Calculated properties

AsNbS (Immm, #71), +3% uniaxial strain along [001]
functional: rev-vdW-DF2
density of states within about 0.2 eV of the Fermi level: 0.760 states/eV per atom
energy relative to the unstrained cell: 7.404 meV/atom
uniaxial stress, positive in tension: 4.325 GPa

strontium bismuth zirconium oxide SrBi$_{2}$ZrO$_{6}$ (R$\bar{3}$, #148)
functional: MACE-MPA-0 (machine-learned potential)
shear modulus (Hill average): 39.43 GPa
Young's modulus (Hill average): 100.7 GPa
elastic constant C11: 143.6 GPa
elastic constant C12: 74.36 GPa
elastic constant C13: 28.97 GPa
elastic constant C33: 133.1 GPa

intermetallic Nb$_{5}$Fe (P4/mmm, #123)
functional: hybrid DFT (HSE06)
density of states within about 0.2 eV of the Fermi level: 0.832 states/eV per atom
spin polarisation near the Fermi level: 3.70 %
largest spin moment on one atom: 2.845 μB

calcium aluminum antimonide CaAl$_{2}$Sb$_{2}$ (R$\bar{3}$m, #166)
functional: PET-OMAD-S (machine-learned potential)
formation energy: -0.41 eV/atom

Br$_{2}$ClRb$_{3}$ (P$\bar{3}$m1, #164), at 0.5 GPa
functional: DFT (r2SCAN)
lattice constant a: 4.772 Å
lattice constant c: 11.70 Å
density: 3.251 g/cm³
mean distance to the nearest neighbour: 3.358 Å
mean distance from the Rb site to its 6 nearest neighbours: 3.376 Å

intermetallic WPtCu (P4/nmm, #129), +2% biaxial strain in the (110) plane
functional: MACE-MPA-0 (machine-learned potential)
volume: 15.0 Å³/atom

Br$_{2}$ClInSr (P2$_{1}$/m, #11), -2.4% biaxial strain in the (001) plane
functional: DFT (r2SCAN)
computed band gap: 3.14 eV

B1 CdS, -0.5% biaxial strain in the (110) plane
functional: rVV10
lowest optical phonon at the zone centre (negative if imaginary): 122.8 cm⁻¹

scandium ruthenium gallium germanide Sc$_{3}$RuGa$_{3}$Ge$_{2}$ (P$\bar{6}$2m, #189)
functional: hybrid DFT (HSE06)
computed band gap: 0.00 eV

intermetallic ScRhNiLi (F$\bar{4}$3m, #216), on the lattice of ScRhNiZn
functional: vdW-DF-cx
magnetic moment: 0.00 μB/atom

hafnium indium tin nitride Hf$_{4}$InSnN$_{2}$ (P$\bar{6}$m2, #187)
functional: DFT (PBEsol)
remark: without LO-TO splitting
highest zone-center phonon: 538 cm-1

CuVN2 (R-3m)
functional: PET-OMAD-S (machine-learned potential)
lowest optical phonon at the zone centre (negative if imaginary): -317.9 cm⁻¹

Al2In2CaBaTe8 (P422, no. 89), -3% (001) biaxial strain, out-of-plane dimension fixed
functional: DD-PBE0+SOC
computed band gap: 1.12 eV

intermetallic Ta$_{6}$RuCo (Pm$\bar{3}$, #200)
functional: DFT (PBEsol)
density of states within about 0.2 eV of the Fermi level: 0.690 states/eV per atom
shear modulus (Hill average): 106.4 GPa
Young's modulus (Hill average): 277.6 GPa
elastic constant C11: 464.5 GPa
elastic constant C12: 123.7 GPa
elastic constant C44: 76.83 GPa

Al$_{2}$LaMg$_{2}$Mn$_{4}$Sc (C222, #21)
functional: DFT (r2SCAN)
computed band gap: 0.00 eV

Ba$_{3}$O$_{9}$PbSnZr (P3m1, #156)
functional: r²SCAN+rVV10
electron effective mass: 0.33 m_e